Computed values

hexagonal cadmium monosulfide, interstitial O (Oᵢ)
functional: HSE06
nearest-neighbor O-S distance (charge state +1): 1.56 Å
nearest-neighbor O-S distance (charge state 0): 1.63 Å